Simulation summary

Bi$_{4}$Ce$_{3}$Pd$_{3}$ (No. 220)
functional: AM05
net magnetization: 0.00 μB per atom

V (No. 229)
functional: SCAN
net magnetization: 0.22 μB per atom

1T-Se$_{2}$V (No. 164)
functional: HSE06
remark: in its own antiferromagnetic order
net magnetization: 0.00 μB per atom

Na7Co2O6 (C2/c)
functional: HSE06
net magnetization: 0.07 μB per atom

Ce$_{6}$S$_{17}$Si$_{4}$ (No. 2)
functional: PBE+D3
net magnetization: 0.15 μB per atom

O$_{7}$Ti$_{4}$ (No. 2)
functional: r²SCAN
remark: in its own antiferromagnetic order
net magnetization: 0.00 μB per atom

FePb$_{4}$S$_{14}$Sb$_{6}$ (No. 14)
functional: r²SCAN
remark: in its own antiferromagnetic order
net magnetization: 0.00 μB per atom

kagome Bi$_{5}$CsTi$_{3}$
functional: optB88-vdW
net magnetization: 0.00 μB per atom

CrF2 (P21/c)
functional: r2SCAN+U
net magnetization: 1.33 μB per atom

pyrite-type NiS$_{2}$
functional: MS2
remark: in its own antiferromagnetic order
net magnetization: 0.00 μB per atom

AuBe5-type ZrNi5 (F-43m)
functional: LAK
net magnetization: 0.32 μB per atom

tetragonal SiU$_{3}$
functional: optB86b-vdW
net magnetization: 0.00 μB per atom

O$_{13}$V$_{6}$ (No. 12)
functional: r²SCAN
net magnetization: 0.21 μB per atom

Ba$_{3}$NiO$_{9}$Ta$_{2}$ (No. 164)
functional: PBEsol
remark: in its own antiferromagnetic order
net magnetization: 0.00 μB per atom

CuSiO$_{3}$·H$_{2}$O dioptase
functional: rev-vdW-DF2
remark: in its own antiferromagnetic order
net magnetization: 0.00 μB per atom

Si$_{3}$U (No. 221)
functional: r²SCAN
remark: in its own antiferromagnetic order
net magnetization: 0.00 μB per atom